Relaxed structures from a DFT study of B on Ga's site at the threading edge (a-type) dislocation in GaN (P63mc)

They can include metastable forms and reference structures, such as a clean host or a free molecule. Learned potentials proposed many of the starting structures, and made any amorphous part.

The defect in the dipole's cell (BGa339N340), relaxed in r2SCAN:
680
Lattice="27.1075 0 -0.0001 1.6682 27.6389 -0.0003 0 0 10.3674" pbc="T T T"
Ga 19.479 0.192 0.001
Ga 22.841 0.23 0.001
Ga 16.115 0.281 0.001
Ga 26.242 0.376 0.001
Ga 2.55 0.539 0
Ga 12.707 0.467 0.001
Ga 5.946 0.682 0.001
Ga 9.31 0.655 0.001
Ga 7.634 3.453 0
Ga 1.475 17.231 -0.001
Ga 13.731 17.247 0.002
Ga 4.539 17.389 0.001
Ga 18.434 19.748 0.001
Ga 23.863 19.727 0
Ga 26.885 19.939 -0.001
Ga 15.401 19.963 -0.001
Ga 12.26 20.121 0.001
Ga 21.127 22.326 0.044
Ga 24.721 22.527 0.003
Ga 17.558 22.56 0.004
Ga 14.181 22.757 -0.001
Ga 19.432 25.13 0.006
Ga 22.846 25.106 0.006
Ga 16.003 25.338 0.003
Ga 26.282 25.278 0.003
Ga 2.582 25.452 0
Ga 12.602 25.5 -0.001
Ga 9.281 25.591 0.001
Ga 21.155 19.181 0.123
N 9.195 20.169 1.664
N 18.024 8.426 1.947
N 21.158 8.38 1.947
N 24.298 8.43 1.946
N 14.928 8.565 1.946
N 27.405 8.575 1.945
N 3.319 8.803 1.936
N 11.912 8.782 1.938
N 6.135 9.202 1.887
N 9.096 9.182 1.89
N 19.625 11.174 1.938
N 22.694 11.173 1.938
N 16.584 11.308 1.94
N 25.741 11.306 1.939
N 1.627 11.54 1.938
N 13.595 11.537 1.939
N 4.563 11.84 1.921
N 10.667 11.826 1.923
N 7.618 11.951 1.917
N 21.158 13.918 1.926
N 18.141 14.032 1.931
N 24.179 14.021 1.93
N 15.173 14.291 1.939
N 27.151 14.284 1.937
N 3.023 14.531 1.934
N 12.199 14.536 1.933
N 6.075 14.675 1.93
N 9.158 14.669 1.932
N 19.671 16.713 1.914
N 22.644 16.697 1.912
N 16.747 17.039 1.937
N 25.57 17.02 1.935
N 1.46 17.247 1.939
N 13.755 17.26 1.942
N 4.519 17.391 1.941
N 7.621 17.44 1.931
N 10.703 17.397 1.932
N 21.161 19.476 1.916
N 18.411 19.775 1.932
N 23.898 19.753 1.929
N 26.897 19.949 1.939
N 15.41 19.974 1.94
N 2.894 20.086 1.942
N 12.327 20.113 1.939
N 6.04 20.172 1.939
N 7.613 22.881 1.949
N 10.889 22.853 1.949
N 19.48 0.168 1.968
N 22.838 0.201 1.967
N 16.12 0.254 1.969
N 26.238 0.342 1.964
N 12.716 0.443 1.968
N 2.543 0.512 1.965
N 9.313 0.639 1.972
N 5.944 0.665 1.971
N 17.837 2.916 1.963
N 21.153 2.887 1.962
N 24.486 2.946 1.962
N 14.494 3.03 1.965
N 0.755 3.081 1.963
N 11.093 3.233 1.97
N 4.172 3.271 1.968
N 7.635 3.444 1.982
N 19.527 5.623 1.957
N 22.788 5.63 1.956
N 16.261 5.696 1.959
N 26.071 5.715 1.958
N 12.96 5.849 1.963
N 2.289 5.878 1.962
N 9.558 6.124 1.975
N 5.704 6.153 1.973
N 21.131 22.314 2.002
N 17.558 22.537 1.969
N 24.726 22.501 1.967
N 14.182 22.743 1.96
N 28.122 22.695 1.957
N 4.334 22.83 1.956
N 19.437 25.107 1.977
N 22.844 25.082 1.976
N 26.28 25.245 1.966
N 16.008 25.31 1.968
N 2.578 25.422 1.962
N 12.615 25.497 1.964
N 5.952 25.552 1.961
N 9.281 25.588 1.965
Ga 10.712 19.242 2.513
Ga 7.65 19.284 2.512
Ga 9.241 21.962 2.507
Ga 19.489 2.02 2.592
Ga 22.829 2.049 2.592
Ga 16.145 2.105 2.592
Ga 26.202 2.18 2.593
Ga 12.755 2.291 2.594
Ga 2.5 2.353 2.594
Ga 5.928 2.526 2.598
Ga 9.333 2.501 2.598
Ga 21.158 4.73 2.591
Ga 17.877 4.759 2.591
Ga 24.448 4.786 2.59
Ga 0.665 4.917 2.591
Ga 14.575 4.873 2.591
Ga 4.058 5.11 2.595
Ga 11.201 5.075 2.596
Ga 7.643 5.312 2.635
Ga 16.428 7.536 2.593
Ga 19.576 7.464 2.592
Ga 22.743 7.47 2.591
Ga 25.901 7.553 2.592
Ga 1.903 7.701 2.592
Ga 13.329 7.678 2.593
Ga 4.913 7.915 2.592
Ga 10.318 7.893 2.594
Ga 21.159 10.213 2.591
Ga 18.066 10.261 2.592
Ga 24.255 10.264 2.591
Ga 15.017 10.407 2.591
Ga 27.312 10.414 2.59
Ga 3.2 10.644 2.586
Ga 12.029 10.627 2.587
Ga 6.115 10.991 2.585
Ga 9.114 10.977 2.586
Ga 19.621 12.996 2.588
Ga 22.695 12.994 2.587
Ga 16.585 13.141 2.589
Ga 25.737 13.137 2.588
Ga 1.611 13.384 2.586
Ga 13.609 13.384 2.586
Ga 10.645 13.641 2.588
Ga 4.585 13.652 2.587
Ga 7.615 13.751 2.587
Ga 21.154 15.722 2.581
Ga 24.193 15.838 2.582
Ga 18.122 15.851 2.583
Ga 15.18 16.137 2.587
Ga 27.14 16.127 2.586
Ga 3.029 16.358 2.589
Ga 12.189 16.365 2.589
Ga 6.084 16.494 2.589
Ga 9.152 16.486 2.593
Ga 19.704 18.521 2.567
Ga 22.606 18.501 2.565
Ga 16.841 18.885 2.587
Ga 25.466 18.863 2.586
Ga 1.382 19.081 2.587
Ga 13.824 19.096 2.591
Ga 4.491 19.219 2.588
Ga 19.209 21.492 2.578
Ga 23.07 21.459 2.578
Ga 26.497 21.749 2.58
Ga 15.796 21.779 2.581
Ga 2.714 21.909 2.584
Ga 12.499 21.932 2.589
Ga 5.989 21.995 2.591
Ga 21.136 24.181 2.591
Ga 24.605 24.331 2.589
Ga 17.672 24.371 2.589
Ga 28.027 24.522 2.589
Ga 14.268 24.577 2.589
Ga 4.293 24.662 2.589
Ga 7.623 24.713 2.589
Ga 10.925 24.685 2.589
Ga 22.83 26.944 2.592
Ga 19.455 26.97 2.592
Ga 26.236 27.084 2.592
Ga 16.049 27.155 2.592
Ga 2.54 27.256 2.592
Ga 12.645 27.344 2.591
Ga 5.939 27.397 2.591
Ga 9.29 27.436 2.593
Ga 7.609 8.464 2.717
N 21.158 4.746 4.549
N 24.446 4.805 4.548
N 16.436 7.531 4.538
N 19.578 7.465 4.539
N 22.742 7.472 4.539
N 25.893 7.551 4.537
N 1.884 7.691 4.532
N 13.348 7.664 4.534
N 4.876 7.888 4.521
N 10.352 7.865 4.524
N 7.607 8.166 4.51
N 18.061 10.249 4.533
N 21.159 10.205 4.533
N 24.26 10.254 4.532
N 15.009 10.387 4.533
N 27.319 10.396 4.531
N 3.208 10.624 4.527
N 12.019 10.605 4.529
N 6.129 10.948 4.503
N 9.098 10.931 4.505
N 19.613 12.98 4.525
N 22.701 12.979 4.524
N 16.568 13.118 4.528
N 25.754 13.116 4.526
N 1.627 13.361 4.529
N 13.591 13.359 4.53
N 4.601 13.628 4.521
N 10.628 13.615 4.522
N 7.615 13.729 4.517
N 21.153 15.697 4.51
N 18.101 15.822 4.516
N 24.213 15.81 4.514
N 15.169 16.112 4.531
N 27.15 16.105 4.529
N 3.038 16.34 4.53
N 12.177 16.345 4.532
N 6.089 16.479 4.53
N 9.147 16.476 4.533
N 22.636 18.445 4.478
N 19.672 18.464 4.482
N 25.457 18.842 4.527
N 16.85 18.863 4.53
N 1.377 19.068 4.536
N 13.829 19.081 4.54
N 4.489 19.214 4.539
N 10.731 19.225 4.478
N 7.631 19.271 4.477
N 2.709 21.922 4.548
N 9.244 21.993 4.486
N 19.489 2.041 4.557
N 16.144 2.129 4.558
N 22.83 2.075 4.555
N 26.202 2.212 4.554
N 12.753 2.321 4.56
N 2.5 2.387 4.559
N 9.33 2.525 4.569
N 5.93 2.55 4.568
N 17.88 4.774 4.55
N 0.659 4.94 4.55
N 14.58 4.891 4.552
N 4.053 5.136 4.559
N 11.205 5.099 4.561
N 7.639 5.324 4.594
N 19.207 21.516 4.566
N 23.072 21.489 4.564
N 15.803 21.789 4.554
N 26.49 21.761 4.553
N 12.5 21.939 4.554
N 5.991 22.005 4.551
N 21.136 24.193 4.574
N 17.671 24.403 4.561
N 24.605 24.366 4.56
N 14.268 24.602 4.556
N 28.026 24.553 4.554
N 4.293 24.688 4.552
N 7.623 24.735 4.553
N 10.926 24.707 4.554
N 19.453 26.993 4.563
N 22.83 26.967 4.563
N 26.238 27.119 4.557
N 16.045 27.187 4.56
N 2.542 27.292 4.556
N 5.941 27.426 4.558
N 12.642 27.372 4.56
N 9.29 27.461 4.559
Ga 19.48 0.192 5.185
Ga 22.84 0.23 5.184
Ga 16.116 0.282 5.185
Ga 26.241 0.377 5.184
Ga 2.545 0.547 5.184
Ga 12.712 0.475 5.185
Ga 5.944 0.688 5.184
Ga 9.312 0.662 5.184
Ga 17.837 2.936 5.182
Ga 21.155 2.908 5.182
Ga 24.487 2.971 5.181
Ga 0.754 3.112 5.181
Ga 14.493 3.056 5.182
Ga 4.172 3.305 5.181
Ga 11.092 3.264 5.182
Ga 7.634 3.455 5.183
Ga 19.529 5.633 5.18
Ga 22.788 5.641 5.179
Ga 16.266 5.704 5.179
Ga 26.067 5.727 5.177
Ga 2.283 5.89 5.172
Ga 12.966 5.858 5.174
Ga 9.556 6.147 5.17
Ga 5.706 6.181 5.17
Ga 18.024 8.418 5.182
Ga 21.159 8.376 5.181
Ga 24.298 8.424 5.181
Ga 14.931 8.549 5.182
Ga 27.401 8.561 5.181
Ga 3.311 8.781 5.179
Ga 11.92 8.758 5.181
Ga 6.164 9.145 5.158
Ga 9.063 9.123 5.16
Ga 19.62 11.16 5.182
Ga 22.698 11.16 5.182
Ga 16.573 11.288 5.182
Ga 25.751 11.288 5.181
Ga 1.638 11.518 5.178
Ga 13.584 11.512 5.179
Ga 4.583 11.811 5.174
Ga 10.646 11.796 5.174
Ga 7.618 11.926 5.172
Ga 21.157 13.897 5.18
Ga 18.125 14.007 5.181
Ga 24.194 13.998 5.181
Ga 15.155 14.267 5.179
Ga 27.168 14.261 5.178
Ga 3.041 14.509 5.18
Ga 12.18 14.512 5.181
Ga 6.083 14.658 5.18
Ga 9.15 14.653 5.178
Ga 19.655 16.669 5.179
Ga 22.658 16.655 5.177
Ga 16.737 17.018 5.18
Ga 25.578 17.001 5.178
Ga 1.467 17.23 5.182
Ga 13.747 17.24 5.183
Ga 4.524 17.38 5.182
Ga 10.7 17.405 5.177
Ga 7.619 17.454 5.175
Ga 18.446 19.749 5.185
Ga 23.862 19.727 5.183
Ga 26.877 19.939 5.184
Ga 15.43 19.963 5.186
Ga 2.884 20.087 5.184
Ga 12.318 20.098 5.177
Ga 6.054 20.163 5.176
Ga 9.195 20.175 5.156
Ga 21.126 22.326 5.228
Ga 24.72 22.528 5.187
Ga 17.562 22.561 5.188
Ga 28.116 22.718 5.182
Ga 4.332 22.848 5.181
Ga 14.187 22.76 5.182
Ga 7.633 22.89 5.174
Ga 10.873 22.861 5.175
Ga 19.433 25.131 5.19
Ga 22.846 25.107 5.19
Ga 16.006 25.34 5.186
Ga 26.28 25.279 5.186
Ga 2.579 25.454 5.184
Ga 12.615 25.521 5.185
Ga 5.952 25.577 5.184
Ga 9.281 25.61 5.182
Ga 21.16 19.181 5.309
N 26.239 0.341 7.148
N 2.544 0.511 7.15
N 17.837 2.916 7.147
N 21.153 2.887 7.146
N 24.486 2.946 7.145
N 14.493 3.03 7.149
N 0.755 3.081 7.147
N 19.527 5.623 7.14
N 22.788 5.63 7.14
N 16.261 5.696 7.143
N 26.071 5.715 7.142
N 12.96 5.85 7.147
N 2.289 5.878 7.145
N 18.024 8.426 7.131
N 21.158 8.38 7.131
N 24.298 8.43 7.13
N 14.928 8.565 7.13
N 27.405 8.575 7.129
N 3.32 8.803 7.12
N 11.912 8.782 7.122
N 6.135 9.202 7.071
N 9.096 9.182 7.074
N 19.625 11.174 7.122
N 22.694 11.173 7.122
N 16.584 11.308 7.124
N 25.741 11.306 7.123
N 1.628 11.54 7.121
N 13.595 11.538 7.123
N 4.563 11.841 7.106
N 10.667 11.827 7.107
N 7.619 11.953 7.101
N 21.158 13.918 7.11
N 18.141 14.032 7.115
N 24.179 14.021 7.114
N 15.172 14.291 7.123
N 27.152 14.284 7.121
N 3.024 14.531 7.118
N 12.197 14.539 7.121
N 6.077 14.678 7.118
N 9.159 14.672 7.113
N 19.671 16.713 7.098
N 22.644 16.697 7.096
N 16.746 17.039 7.121
N 25.57 17.02 7.119
N 1.461 17.247 7.123
N 13.755 17.26 7.123
N 4.519 17.391 7.122
N 10.705 17.426 7.132
N 7.62 17.47 7.13
N 21.161 19.476 7.102
N 18.41 19.775 7.116
N 23.899 19.753 7.113
N 26.898 19.949 7.124
N 15.406 19.974 7.128
N 2.897 20.086 7.13
N 12.303 20.1 7.136
N 6.064 20.158 7.137
N 9.193 20.173 7.082
N 14.179 22.742 7.141
N 28.124 22.695 7.141
N 4.336 22.828 7.137
N 10.864 22.841 7.147
N 7.638 22.87 7.146
N 2.58 25.421 7.146
N 5.954 25.55 7.148
N 9.281 25.589 7.146
N 19.48 0.168 7.152
N 22.838 0.201 7.151
N 16.119 0.254 7.153
N 12.714 0.442 7.153
N 9.313 0.639 7.155
N 5.944 0.665 7.155
N 11.093 3.233 7.153
N 4.172 3.271 7.152
N 7.635 3.444 7.166
N 9.558 6.124 7.158
N 5.704 6.153 7.157
N 21.13 22.313 7.186
N 17.556 22.537 7.153
N 24.726 22.501 7.151
N 19.436 25.107 7.161
N 22.844 25.082 7.16
N 26.28 25.245 7.15
N 16.007 25.309 7.152
N 12.613 25.494 7.151
Ga 22.606 18.5 7.749
Ga 19.489 2.019 7.776
Ga 22.829 2.049 7.776
Ga 16.144 2.105 7.776
Ga 26.202 2.179 7.776
Ga 12.755 2.29 7.779
Ga 2.501 2.352 7.779
Ga 5.928 2.526 7.782
Ga 9.333 2.501 7.782
Ga 21.158 4.73 7.775
Ga 17.877 4.759 7.775
Ga 24.448 4.786 7.774
Ga 0.666 4.917 7.775
Ga 14.574 4.873 7.775
Ga 4.059 5.11 7.779
Ga 11.201 5.075 7.78
Ga 7.643 5.312 7.818
Ga 16.428 7.536 7.777
Ga 19.576 7.464 7.776
Ga 22.743 7.47 7.775
Ga 25.901 7.552 7.775
Ga 1.904 7.701 7.776
Ga 13.329 7.678 7.777
Ga 4.913 7.915 7.775
Ga 10.318 7.893 7.777
Ga 21.159 10.213 7.774
Ga 18.066 10.261 7.776
Ga 24.255 10.264 7.775
Ga 15.017 10.408 7.775
Ga 27.312 10.414 7.774
Ga 3.2 10.645 7.77
Ga 12.028 10.628 7.771
Ga 6.115 10.992 7.769
Ga 9.114 10.978 7.77
Ga 19.62 12.996 7.772
Ga 22.695 12.994 7.771
Ga 16.584 13.141 7.772
Ga 25.738 13.137 7.772
Ga 1.612 13.384 7.77
Ga 13.608 13.386 7.772
Ga 10.643 13.643 7.772
Ga 4.586 13.654 7.773
Ga 7.617 13.753 7.772
Ga 21.154 15.722 7.765
Ga 24.193 15.838 7.766
Ga 18.121 15.851 7.767
Ga 15.178 16.137 7.771
Ga 27.141 16.127 7.77
Ga 3.03 16.359 7.773
Ga 12.186 16.372 7.773
Ga 6.087 16.501 7.772
Ga 9.152 16.492 7.765
Ga 19.703 18.521 7.751
Ga 16.839 18.885 7.773
Ga 25.467 18.863 7.771
Ga 1.384 19.081 7.773
Ga 13.816 19.095 7.772
Ga 4.498 19.219 7.771
Ga 7.661 19.293 7.819
Ga 10.701 19.253 7.819
Ga 19.207 21.492 7.763
Ga 23.071 21.46 7.762
Ga 26.498 21.749 7.764
Ga 15.793 21.78 7.766
Ga 2.716 21.909 7.769
Ga 9.24 21.946 7.818
Ga 12.493 21.93 7.763
Ga 5.994 21.993 7.764
Ga 21.136 24.18 7.775
Ga 24.606 24.331 7.773
Ga 17.672 24.371 7.774
Ga 28.027 24.521 7.773
Ga 14.266 24.574 7.774
Ga 4.294 24.66 7.773
Ga 7.628 24.707 7.773
Ga 10.92 24.679 7.773
Ga 22.83 26.944 7.776
Ga 19.454 26.97 7.776
Ga 26.236 27.084 7.776
Ga 16.048 27.154 7.776
Ga 2.541 27.255 7.776
Ga 12.644 27.342 7.777
Ga 5.941 27.395 7.776
Ga 9.29 27.435 7.777
Ga 7.61 8.465 7.901
N 19.489 2.041 9.741
N 16.143 2.128 9.741
N 22.83 2.074 9.739
N 26.203 2.211 9.738
N 12.75 2.315 9.745
N 2.504 2.381 9.743
N 21.158 4.745 9.733
N 17.879 4.774 9.734
N 24.446 4.805 9.732
N 0.66 4.938 9.734
N 14.579 4.889 9.736
N 4.053 5.134 9.743
N 11.204 5.098 9.745
N 16.435 7.532 9.722
N 19.578 7.465 9.723
N 22.742 7.472 9.723
N 25.894 7.551 9.72
N 1.885 7.691 9.715
N 13.347 7.665 9.718
N 4.877 7.889 9.705
N 10.352 7.865 9.708
N 7.608 8.167 9.694
N 18.06 10.25 9.717
N 21.159 10.205 9.717
N 24.261 10.254 9.716
N 15.007 10.39 9.717
N 27.321 10.397 9.715
N 3.211 10.628 9.711
N 12.018 10.607 9.712
N 9.098 10.934 9.69
N 6.13 10.951 9.687
N 19.611 12.981 9.709
N 22.701 12.98 9.708
N 16.564 13.12 9.712
N 25.756 13.117 9.71
N 1.632 13.364 9.713
N 13.583 13.37 9.715
N 4.61 13.64 9.706
N 10.626 13.62 9.706
N 7.617 13.735 9.701
N 21.151 15.698 9.694
N 18.095 15.823 9.7
N 24.213 15.811 9.698
N 15.156 16.118 9.715
N 27.156 16.107 9.713
N 3.051 16.346 9.715
N 12.15 16.382 9.716
N 6.118 16.518 9.713
N 9.147 16.476 9.701
N 22.634 18.446 9.663
N 19.663 18.465 9.666
N 25.462 18.842 9.712
N 16.83 18.864 9.715
N 1.394 19.071 9.721
N 13.775 19.089 9.722
N 4.54 19.222 9.722
N 23.073 21.489 9.748
N 15.797 21.787 9.738
N 26.493 21.76 9.737
N 2.714 21.92 9.732
N 12.501 21.938 9.723
N 5.989 22.004 9.72
N 17.669 24.401 9.745
N 24.606 24.365 9.743
N 14.264 24.597 9.74
N 28.028 24.551 9.738
N 4.297 24.683 9.736
N 7.644 24.685 9.737
N 10.905 24.658 9.738
N 19.452 26.992 9.747
N 22.83 26.967 9.746
N 26.239 27.118 9.741
N 16.043 27.184 9.743
N 2.544 27.289 9.74
N 5.949 27.41 9.743
N 9.29 27.447 9.744
N 12.634 27.356 9.745
N 5.931 2.545 9.752
N 9.329 2.52 9.753
N 7.639 5.323 9.777
N 7.844 19.395 9.803
N 10.523 19.357 9.804
N 19.203 21.515 9.75
N 9.236 21.734 9.81
N 21.135 24.192 9.758
Ga 6.164 9.146 10.341
Ga 9.063 9.125 10.343
Ga 17.837 2.936 10.366
Ga 21.155 2.908 10.366
Ga 24.488 2.971 10.365
Ga 0.757 3.11 10.365
Ga 14.491 3.053 10.365
Ga 4.173 3.303 10.365
Ga 11.09 3.262 10.365
Ga 19.528 5.633 10.364
Ga 22.788 5.641 10.363
Ga 16.265 5.704 10.362
Ga 26.068 5.727 10.361
Ga 2.283 5.89 10.356
Ga 12.966 5.858 10.358
Ga 9.556 6.147 10.354
Ga 5.706 6.181 10.354
Ga 18.024 8.418 10.366
Ga 21.159 8.376 10.365
Ga 24.298 8.424 10.365
Ga 14.93 8.551 10.366
Ga 27.402 8.562 10.365
Ga 3.312 8.783 10.363
Ga 11.92 8.76 10.364
Ga 19.62 11.161 10.366
Ga 22.698 11.16 10.365
Ga 16.572 11.289 10.366
Ga 25.752 11.288 10.365
Ga 1.64 11.519 10.362
Ga 13.581 11.518 10.362
Ga 4.586 11.818 10.357
Ga 10.646 11.8 10.358
Ga 7.618 11.931 10.356
Ga 21.156 13.898 10.364
Ga 18.122 14.008 10.365
Ga 24.195 13.999 10.364
Ga 15.151 14.27 10.363
Ga 27.17 14.262 10.362
Ga 3.046 14.513 10.364
Ga 12.17 14.531 10.362
Ga 6.094 14.68 10.36
Ga 9.151 14.661 10.363
Ga 19.651 16.669 10.362
Ga 22.658 16.656 10.361
Ga 16.729 17.018 10.364
Ga 25.581 17.001 10.362
Ga 10.657 17.444 10.365
Ga 7.663 17.493 10.364
Ga 2.911 20.086 10.365
Ga 6.113 20.184 10.366
B 9.2 20.16 10.355
Ga 28.119 22.716 10.366
Ga 4.337 22.844 10.366
Ga 7.642 22.825 10.365
Ga 10.861 22.798 10.365
Ga 5.965 25.555 10.365
